DFT results

amorphous Ga-Zn oxide (Ga:Zn = 1:2), O vacancy holding one H (charge 0; with one electron trapped on metals) / LAK on r2SCAN geometries (remark: not checked against measurements; a learned potential made the glass; such forms are almost never the stable ones; some sites may ionize in a larger cell; some sites aren't minima in HSE06) / rms width of the whole ESR spectrum from In, Ga and H hyperfine splittings (mean of 24 sites): 63.7 mT / smallest overall electron spin resonance rms line width due to In, Ga and H hyperfine structure among 24 sites: 1.4 mT / maximum standard deviation of the full EPR spectrum due to In, Ga and H hyperfine coupling among 24 sites: 135.9 mT / 1σ spread over 24 sites in the rms width of the full EPR spectrum due to In, Ga and H hyperfine splittings: 47.9 mT
amorphous 1:3:2 indium-gallium-zinc oxide, O vacancy holding one H (charge 0; with one electron trapped on metals) / r2SCAN (remark: not checked against measurements; a learned potential made the glass; such forms are almost never the stable ones; some sites may ionize in a larger cell; some sites have a separate and much higher structure than the next lower charge's) / rms width of the whole ESR spectrum from In, Ga and H hyperfine splittings (mean of 23 sites): 172.1 mT / smallest overall electron spin resonance rms line width due to In, Ga and H hyperfine structure among 23 sites: 26.5 mT / maximum standard deviation of the full EPR spectrum due to In, Ga and H hyperfine coupling among 23 sites: 661.0 mT / 1σ spread over 23 sites in the rms width of the full EPR spectrum due to In, Ga and H hyperfine splittings: 159.7 mT
a-Ga-Zn-O (cation ratio Ga:Zn = 2:1), O vacancy holding one H (charge 0; as H on metal; the missing O was bonded to 2 Ga and 1 Zn; nearest metals Zn at 1.7 Å, Ga at 1.8 Å, Ga at 2.2 Å, Zn at 3.8 Å and Zn at 3.8 Å) / HSE06 on r2SCAN geometries (remark: not checked against measurements; a learned potential made the glass; the structure isn't a minimum in HSE06; it may ionize in a larger cell; this form is never the stable one in HSE06) / second-moment width √M_2 of the full In, Ga and H ESR hyperfine envelope: 135.6 mT / standard deviation of the full EPR spectrum due to In, Ga and H hyperfine splittings excluding the largest-contributing nucleus: 8.1 mT / spin participation ratio (as a fraction of a cell of about 170 atoms): 0.026
amorphous In-Zn oxide (In:Zn = 1:5), O vacancy with one H 2.0 Å away (charge 0; as H on metal; the missing O was bonded to 4 Zn; the metals nearest to the vacant site are Zn at 1.9 Å, Zn at 1.9 Å, Zn at 2.3 Å, Zn at 2.4 Å and Zn at 3.4 Å) / r2SCAN (remark: not checked against measurements; a learned potential made the glass; it may ionize in a larger cell; this form is never the stable one in HSE06) / second-moment width √M_2 of the full In, Ga and H ESR hyperfine envelope: 9.1 mT / standard deviation of the full EPR spectrum due to In, Ga and H hyperfine splittings excluding the largest-contributing nucleus: 6.1 mT / spin participation ratio (as a fraction of a cell of about 150 atoms): 0.081
amorphous 10:1:1 indium-gallium-zinc oxide, O vacancy holding one H (charge 0; with one electron trapped on metals) / r2SCAN (remark: not checked against measurements; a learned potential made the glass; such forms are almost never the stable ones; most sites may ionize in a larger cell; some sites have a separate and much higher structure than the next lower charge's) / rms width of the whole ESR spectrum from In, Ga and H hyperfine splittings (mean of 6 sites): 482.9 mT / smallest overall electron spin resonance rms line width due to In, Ga and H hyperfine structure among 6 sites: 258.0 mT / maximum standard deviation of the full EPR spectrum due to In, Ga and H hyperfine coupling among 6 sites: 688.2 mT / 1σ spread over 6 sites in the rms width of the full EPR spectrum due to In, Ga and H hyperfine splittings: 166.8 mT
amorphous 4:2:3 indium-gallium-zinc oxide, O vacancy holding one H (charge 0; as H on metal; the missing O was bonded to 2 In and 2 Zn; nearest metals In at 1.9 Å, Zn at 2.2 Å, In at 2.3 Å, Zn at 2.3 Å and In at 3.3 Å) / r2SCAN (remark: not checked against measurements; a learned potential made the glass; this form is never the stable one in HSE06) / second-moment width √M_2 of the full In, Ga and H ESR hyperfine envelope: 376.8 mT / standard deviation of the full EPR spectrum due to In, Ga and H hyperfine splittings excluding the largest-contributing nucleus: 106.4 mT / spin participation ratio (as a fraction of a cell of about 170 atoms): 0.047
amorphous In-Ga-Zn oxide (In:Ga:Zn = 1:2:1), O vacancy holding one H (charge 0; as H on metal; the missing O was bonded to 2 Ga and 1 Zn; nearest metals Zn at 1.7 Å, Ga at 1.9 Å, Ga at 1.9 Å, Ga at 3.1 Å and Zn at 3.3 Å) / LAK on r2SCAN geometries (remark: not checked against measurements; a learned potential made the glass; it may ionize in a larger cell; this form is never the stable one in HSE06) / second-moment width √M_2 of the full In, Ga and H ESR hyperfine envelope: 94.3 mT / standard deviation of the full EPR spectrum due to In, Ga and H hyperfine splittings excluding the largest-contributing nucleus: 29.2 mT / spin participation ratio (as a fraction of a cell of about 170 atoms): 0.042
amorphous 3:1:2 indium-gallium-zinc oxide, O vacancy with one H 2.2 Å away (charge 0; as H on metal; the missing O was bonded to 2 In and 1 Ga; the metals nearest to the vacant site are Ga at 1.7 Å, In at 2.0 Å, In at 2.4 Å, Ga at 3.4 Å and Zn at 3.5 Å) / r2SCAN (remark: not checked against measurements; a learned potential made the glass; this form is never the stable one in HSE06) / second-moment width √M_2 of the full In, Ga and H ESR hyperfine envelope: 98.9 mT / standard deviation of the full EPR spectrum due to In, Ga and H hyperfine splittings excluding the largest-contributing nucleus: 38.6 mT / spin participation ratio (as a fraction of a cell of about 170 atoms): 0.037
melt-quenched amorphous InGaZnO4 (quench rate 3 K/ps), O vacancy holding one H (charge 0; as H on metal; the missing O was bonded to 1 In, 1 Ga and 2 Zn; nearest metals Ga at 2.0 Å, In at 2.1 Å, Zn at 2.1 Å, Ga at 2.9 Å and Zn at 3.3 Å) / LAK on r2SCAN geometries (remark: not checked against measurements; a learned potential made the glass; this form is never the stable one in HSE06) / second-moment width √M_2 of the full In, Ga and H ESR hyperfine envelope: 80.5 mT / standard deviation of the full EPR spectrum due to In, Ga and H hyperfine splittings excluding the largest-contributing nucleus: 51.3 mT / spin participation ratio (as a fraction of a cell of about 170 atoms): 0.047
amorphous In-Ga-Zn oxide (In:Ga:Zn = 2:1:1), O vacancy holding one H (charge 0; as H on metal; the missing O was bonded to 3 In and 1 Zn; nearest metals In at 2.0 Å, In at 2.1 Å, In at 2.4 Å, Zn at 2.5 Å and Zn at 3.5 Å) / HSE06 on r2SCAN geometries (remark: not checked against measurements; a learned potential made the glass; it may ionize in a larger cell; this form is never the stable one in HSE06) / second-moment width √M_2 of the full In, Ga and H ESR hyperfine envelope: 289.9 mT / standard deviation of the full EPR spectrum due to In, Ga and H hyperfine splittings excluding the largest-contributing nucleus: 131.4 mT / spin participation ratio (as a fraction of a cell of about 170 atoms): 0.058
amorphous Ga-Zn oxide (Ga:Zn = 1:1), O vacancy holding one H (charge 0; as H on metal; the missing O was bonded to 2 Ga and 2 Zn; nearest metals Ga at 1.7 Å, Ga at 1.9 Å, Zn at 2.2 Å, Zn at 2.4 Å and Zn at 3.5 Å) / LAK on r2SCAN geometries (remark: not checked against measurements; a learned potential made the glass; this form is never the stable one in HSE06) / second-moment width √M_2 of the full In, Ga and H ESR hyperfine envelope: 88.7 mT / standard deviation of the full EPR spectrum due to In, Ga and H hyperfine splittings excluding the largest-contributing nucleus: 11.8 mT / spin participation ratio (as a fraction of a cell of about 160 atoms): 0.043
amorphous 1:1:2 indium-gallium-zinc oxide, O vacancy holding one H (charge 0; as H on metal; the missing O was bonded to 3 In and 1 Zn; nearest metals Zn at 1.9 Å, In at 2.0 Å, In at 2.3 Å, In at 2.6 Å and Zn at 3.7 Å) / LAK on r2SCAN geometries (remark: not checked against measurements; a learned potential made the glass; it may ionize in a larger cell; this form is never the stable one in HSE06) / second-moment width √M_2 of the full In, Ga and H ESR hyperfine envelope: 543.2 mT / standard deviation of the full EPR spectrum due to In, Ga and H hyperfine splittings excluding the largest-contributing nucleus: 115.1 mT / spin participation ratio (as a fraction of a cell of about 160 atoms): 0.048
amorphous 2:3:1 indium-gallium-zinc oxide, O vacancy holding one H (charge 0; as H on metal; the missing O was bonded to 1 In, 2 Ga and 1 Zn; nearest metals Ga at 1.8 Å, Ga at 2.2 Å, In at 2.4 Å, Zn at 2.9 Å and Ga at 3.6 Å) / r2SCAN (remark: not checked against measurements; a learned potential made the glass; it may ionize in a larger cell; this form is never the stable one in HSE06) / second-moment width √M_2 of the full In, Ga and H ESR hyperfine envelope: 117.0 mT / standard deviation of the full EPR spectrum due to In, Ga and H hyperfine splittings excluding the largest-contributing nucleus: 35.2 mT / spin participation ratio (as a fraction of a cell of about 170 atoms): 0.049
a-In-Ga-O (cation ratio In:Ga = 1:5), O vacancy holding one H (charge 0; as H on metal; the missing O was bonded to 3 Ga; nearest metals Ga at 1.9 Å, Ga at 1.9 Å, Ga at 2.5 Å, Ga at 3.3 Å and Ga at 3.5 Å) / r2SCAN (remark: not checked against measurements; a learned potential made the glass; this form is never the stable one in HSE06) / second-moment width √M_2 of the full In, Ga and H ESR hyperfine envelope: 95.4 mT / standard deviation of the full EPR spectrum due to In, Ga and H hyperfine splittings excluding the largest-contributing nucleus: 11.9 mT / spin participation ratio (as a fraction of a cell of about 180 atoms): 0.032